Simulation summary

According to DFT (LDA), TlHI₂ in #15 has a V/N of 33.3 Å³ per atom.
At the DFT (r2SCAN) level, Zn₂CdAl₃Bi₃Te₃ in #8 shows a V/N of 31.4 Å³ per atom.
According to r2SCAN+SOC, Ti₃Cu₄Si₂ in #189 has a V/N of 13.5 Å³ per atom.
At the DFT (r2SCAN) level, Cd₆HfO₈ in #225 shows a V/N of 13.8 Å³ per atom.